| formula | case | functional | remark | quadrupole coupling C_Q of ¹¹⁵In [MHz] | field-gradient asymmetry η |
|---|---|---|---|---|---|
| amorphous-phase InGaZnO<sub>4</sub> | In atom (bonded to 4 O and 1 H; to 5 O without the defect; 1.82 Å from the defect) at an O vacancy holding two H (charge 0; as two H on metals; the missing O was bonded to 2 In, 1 Ga and 1 Zn; nearest metals In at 2.1 Å, Zn at 2.2 Å, Ga at 2.3 Å, In at 2.6 Å and Zn at 3.0 Å) | r2SCAN | such values missed their lab check, which had only other elements; a learned potential made the glass | -170 | 0.67 |